DFT results

substitutional carbon (C_O) with additional hydrogen near the a-Al2O3/a-In3GaZn2O8 heterointerface (2.3 Å into the amorphous In3GaZn2O8 from interface 1) was studied in hybrid DFT (HSE06) (remark: one site in one model; its depth differs with its charge; this method missed its lab check), where its Fermi contact coupling of 67Zn at the atom carrying the most spin, charge state +2 equals 243.0 MHz.